Calculated properties

* Gd2S3-type Y2O3: r2SCAN meta-GGA lattice constant a 5.977 Å, lattice constant b 3.316 Å, lattice constant c 12.93 Å, density 5.854 g/cm³, mean distance to the nearest neighbour 2.266 Å, shortest distance from O to its first shell of neighbours 2.226 Å [measured: Y2O3 (cubic, Ia-3): density 5.03 g/cm³ (X-ray density)]
* Mn-Ni-Cu compound MnNi5Cu2 (I4/mmm, tetragonal), at 4 GPa: GGA-PBEsol lattice constant a 3.503 Å, lattice constant c 13.79 Å, density 9.331 g/cm³, mean distance to the nearest neighbour 2.448 Å, shortest distance from Ni to its first shell of neighbours 2.442 Å, longest distance from Ni to its first shell of neighbours 2.479 Å